At the r2SCAN level, AuRh (P-6m2) (same cell size and shape as IrRh) shows a resistivity times mean free path, ρλ (mean over directions) of 5.960 10⁻¹⁶ Ω m², a resistivity times mean free path, ρλ (in the basal plane) of 6.333 10⁻¹⁶ Ω m² and a resistivity times mean free path, ρλ (along c) of 5.332 10⁻¹⁶ Ω m².